SCAN run on ZrTaMo4 (Cmmm) (remark: doubtful: it includes the strain energy of another functional's geometry) finished: energy of formation = -0.1 eV/atom
vdW-DF2 run on Cu2CdGeTe4 (I-4) finished: energy of formation = -0.2 eV/atom